Q: What does ωB97X-D3(BJ) give for gaseous AlCl(AsH3)⁻ (doublet, anion of: (arsine)chloroaluminium)?
A: The Al–Cl distance is 2.321 Å, the Al–As distance is 2.661 Å and the arsenic–aluminum–chlorine angle is 86 deg.